Calculated properties

zincblende BN, point defect B_N, charge 0, spin 1, about Cs symmetry, nucleus: B with 4 B at 1.59 to 1.74 Å, part of the defect and with the most spin by r2SCAN on HSE06 geometries (remark: the ground state is unsure; in a test radical the isotropic part was over 25% off the all-electron value) => ¹¹B isotropic HFCC 16.9 MHz, A_dip(¹¹B) (A∥ = A_iso + 2A_dip) -17.6 MHz